First-principles data

| Compound | Space group | Theory | Remark | InGa₂Te₂Se–InGa₂S₂Se mixing energy (Cm endmembers as reference) [meV atom⁻¹] |
|---|---|---|---|---|
| InGa₂TeSSe | Cm, no. 8 | LDA | doubtful: it includes the strain energy of another functional's geometry | 8.913 |